Simulation summary

gas-phase ligand exchange ScCp2Cl + GeH4 → ScHCp2 + GeH3Cl
functional: ωB97X-D3(BJ)
R_Sc–Cl (reacting bond in reactant 1): 2.37 Å
Mayer bond order of the reacting Sc-Cl bond in the first reactant: 1.00
Hirshfeld charge of Sc in the first reactant: 0.44 e
separation between the Ge and H atoms of the second reactant's reacting bond: 1.53 Å
Mayer's bond order for the reacting germanium-hydrogen bond in the second-listed reactant: 0.96
charge on the germanium centre in the second reactant by Hirshfeld partitioning: 0.24 e

gas-phase insertion ScCp2Cl + SiCl2 → Sc(SiCl3)Cp2
functional: ωB97X-D3(BJ)
remark: the bond is only partly broken in the product
Sc···Cl distance for the cleaved bond in the product: 2.64 Å
product Mayer bond order for the broken scandium–chlorine bond: 0.47
Sc-Si distance in the product (new bond): 2.63 Å
Sc-Si Mayer BO (bond formed, product): 0.68
Si-Cl distance in the product (new bond): 2.23 Å
Si-Cl Mayer BO (bond formed, product): 0.76